Computed values

VTiO<sub>4</sub> (Cmmm, no. 65), [001] axis strained uniaxially by -3% by PBEsol -> density of states within about 0.2 eV of the Fermi energy 0.443 states/eV per atom, degree of spin polarisation around E<sub>F</sub> 92.35 %, maximum site-projected spin moment 0.927 Bohr magnetons